DFT results

1. ideal fcc Cu crystal, 0 K tension perpendicular to (221), fixed in-plane lattice, zero shear, smallest oriented cell, no slip possible: r2SCAN mean lateral stress at the peak normal stress (tension positive) 12.2 GPa